gas-phase reaction ZrCp(OH)3 → ZrCp(OH)2 + OH
functional: PBE0-D3(BJ)
remark: not checked against measurements
BDE at 298 K: 475.3 kJ/mol
ΔS_rxn at 298 K and 1 bar: 122 J/(mol K)

the gas-phase reaction Hf(CF3)Cl3 → Hf(CF3)Cl2 + Cl
functional: PBE0-D3(BJ)
remark: not checked against measurements; a species has a lower, rearranged form
BDE at 298 K: 516.7 kJ/mol
ΔS_rxn at 298 K and 1 bar: 161 J/(mol K)

gas-phase reaction CoCp(CO)2 → CoCp(CO) + CO
functional: PBE0-D3(BJ)
remark: this method missed its lab check
BDE at 298 K: 135.3 kJ/mol
ΔS_rxn at 298 K and 1 bar: 165 J/(mol K)

gas-phase reaction RuH2(PF3)4 → RuH2(PF3)3 + PF3
functional: ωB97M(2)//PBE0-D3(BJ)
remark: this method missed its lab check
BDE at 298 K: 198.9 kJ/mol

the gas-phase reaction CH2I2 → CH2I + I
functional: ωB97M(2)//PBE0-D3(BJ)
BDE at 298 K: 214.5 kJ/mol

gas-phase reaction Cu(dmae) → Cu + dmae, dmae: 2-dimethylaminoethoxo
functional: ωB97M(2)//PBE0-D3(BJ)
remark: not checked against measurements
BDE at 298 K: 322.5 kJ/mol

gas-phase reaction Pb(OiPr)4 → Pb(OiPr)3 + OiPr
functional: r2SCAN-D4//PBE0-D3(BJ)
remark: not checked against measurements
BDE at 298 K: 164.2 kJ/mol

the gas-phase reaction YCl3(NMe3) → YCl3 + NMe3
functional: PBE0-D3(BJ)
remark: not checked against measurements
BDE at 298 K: 163.5 kJ/mol
ΔS_rxn at 298 K and 1 bar: 162 J/(mol K)